r²SCAN+rVV10 run on Ca2BiAs2 (No. 127) finished: Fermi-level density of states g(E_F) in the presence of SOC = 0.34 per eV per atom